Simulation summary

When W4SSe7 (space group P3m1, #156) is calculated with GLLB-SC, the calculated lowest direct band-gap energy E_dir is 1.357 eV.

When Al2PAs (space group R3m, #160) (+0.75% biaxial strain in the (0001) plane) is calculated with GFN1-xTB (tight binding), the strain energy is 1.077 meV atom⁻¹ and the average in-plane stress (tensile positive) is 1.054 GPa.

When an ultrathin sheet of W3Se5Te is calculated with r2SCAN, the calculated energy gap is 1.55 eV.

When Mg6ZnO7 (space group R-3m) (+1.6% uniaxial strain along [0001], other dimensions held) is calculated with PBE, the hole effective mass (harmonic mean over directions) is 1.557 m_e, the strain energy is 2.351 meV atom⁻¹ and the uniaxial stress (+ tensile, − compressive) is 5.189 GPa.